Within r2SCAN-D4//ωB97X-D3(BJ), the gas-phase EI fragmentation CH2FCF3 + e⁻ → [CF3CH2]⁺ (rearrangement ion) + F + 2e⁻ (parent molecule: 1,1,1,2-tetrafluoroethane) is found to have a thermochemical reaction threshold ΔE(0 K) of 13.56 eV.